{"formula": "ilmenite-type MnO3Sn", "xc": "the RPA on formation and cohesion (on r2SCAN's orbitals)", "cohesive energy by the RPA [eV per atom]": 4.60}
{"formula": "AlC4Ti8", "sg": "I4/m, tetragonal", "xc": "r2SCAN", "energy of formation [eV per atom]": -0.74}
{"formula": "Ag2SiS3", "sg": "P21/c", "xc": "r2SCAN+rVV10", "density [g/cm³]": 4.49, "energy above competing phases [meV/atom]": 7, "cohesive energy [eV/atom]": 3.85, "observed": "density = 4.3988 g/cm³ (monoclinic, calculated from X-ray cell)"}
{"formula": "CuGaS4Sn", "sg": "I-4, tetragonal", "xc": "the RPA on formation and cohesion (on r2SCAN's orbitals)", "remark": "from white Sn", "formation energy by the RPA [eV per atom]": -0.63}
{"formula": "GeInSe", "sg": "R-3m, rhombohedral", "xc": "DD-r2SCANH with spin-orbit coupling", "calculated band gap [eV]": 0.85}
{"formula": "ordered Rb0.5Li0.5Br", "sg": "Cmcm, orthorhombic", "xc": "r2SCAN+rVV10", "energy of formation [eV per atom]": -1.86}
{"formula": "Cu3EuFe4O12", "sg": "Im-3, cubic", "xc": "r2SCAN", "largest atomic moment [μB]": 6.17, "magnetisation [T]": 0.46, "size of the spin polarisation at Fermi level [%]": 23}
{"formula": "Sc4SbTe3", "sg": "I4/mmm", "xc": "r2SCAN+rVV10", "volume [Å³ per atom]": 25.2}
{"formula": "AuFe3", "sg": "Pm-3m, cubic", "xc": "r2SCAN", "energy of formation [eV per atom]": 0.10}
{"formula": "Rb2Mn3O4", "sg": "C2/c", "xc": "r2SCAN+U", "shear modulus [GPa]": 25, "Young's modulus [GPa]": 65}
{"formula": "filled skutterudite As12CeRu4", "xc": "r2SCAN", "bulk modulus [GPa]": 137}
{"formula": "rock-salt FNa", "xc": "AFQMC on cohesion (against r2SCAN+rVV10)", "correction by AFQMC to the cohesive energy [eV per atom]": 0.02}